DFT results

Formula, Space group, Case, Functional, Mean lateral strain ε_lat [%]
HfNbCN, R3m, -0.5% uniaxial strain along [0001], PBE, 0.130